Simulation summary

Ti in place of one Nb atom 3.3 Å below the Si-terminated NbSi2(10-12) surface / rev-vdW-DF2 / nearest-neighbor Ti–Nb distance 3.21 Å